Si3Ge in the P-4m2 structure with 2.08% substitution of Si by Be (7.5×10²⁰ cm⁻³), long-range-ordered alloy, q = 0 dopant with periodic images, nearest neighbors 2 Si and 2 Ge, r2SCAN lattice of the undoped host, site point group mm2, no SOC; TASK on r2SCAN geometries (remark: not checked against measurements; another form is close in energy, and other methods may prefer it); Ec(0.33 of Γ→Z) − E_CBM in the undoped host 0.254 eV; doping-induced change in the energy of the electron valley at 0.33 along the Γ→Z line above the conduction band edge 0.003 eV
Si3Ge (P-4m2) with Pb on 1.04% of the Si sites (3.8×10²⁰ cm⁻³), ordered alloy, periodic array of neutral dopants, site beside 2 Si and 2 Ge, at the undoped r2SCAN lattice, site symmetry mm2, no spin-orbit coupling; r²SCAN (remark: not checked against measurements; another form is close in energy, and other methods may prefer it); Ec(0.33 of Γ→Z) − E_CBM in the undoped host 0.189 eV; doping-induced change in the energy of the electron valley at 0.33 along the Γ→Z line above the conduction band edge -0.003 eV